Simulation summary

Compound & Space group & System & Theory & Remark & Result \\
\hline
SrFe2As2 & I4/mmm & (101) surface, 7.4 Å film & DFT (PBE) & doubtful & electron work function 3.4 eV \\
HfZrSe4 & P-3m1 & Cl substituting for Se (site 4 of 4), 1 in 24 & DFT (PBEsol) & doubtful: it includes the strain energy of another functional's geometry & ΔE$_{sub}$ -0.5 eV \\
ordered Cd$_{0.5}$Hg$_{0.5}$Te & P$\bar{4}$m2, no. 115 & - & DFT (PBE) & - & a 4.700 Å; c-axis lattice parameter 6.626 Å \\
orthorhombic perovskite BaTiO$_{3}$ & - & chlorine substituting for oxygen (next to 1 Ti), +0.5% equibiaxial strain parallel to (001), Cl doping level 5.56% & DFT (PBE) & - & a 4.002 Å; cell length b 5.837 Å; c-axis lattice parameter 5.916 Å; mean distance between the dopant and the closest atom 2.426 Å; change in cell volume per atom 1.185 % \\
Ti$_{3}$Co$_{3}$Ge$_{2}$Si & P3, no. 143 & neutral vacant germanium site (next to 6 Co and 3 Ti), supercell of 27 atoms & DFT (PBE) & - & average DOS within approximately ±0.4 eV of the Fermi level 0.814 states/eV per atom \\
TaW & Cmmm, no. 65 & (0 1 0) slab, 11.6 Å thin film & EAM (force field) & - & surface formation energy 2.3 J m⁻² \\
Mg2CdZnS4 & I-42m & Mn substituting for Zn, under +1.2% of biaxial strain in the (001) plane, 1 in 4 & DFT (PBE) & - & a 5.781 Å; c-axis lattice parameter 11.13 Å; mean distance between the dopant and its 4 nearest neighbours 2.412 Å; change in cell volume per atom 0.349 % \\
BiSb$_{3}$Se$_{3}$Te$_{3}$ & Cm, no. 8 & (0 1 0) slab, 4.2 Å thin film & DFT (PBE) & - & surface formation energy 0.1 J m⁻² \\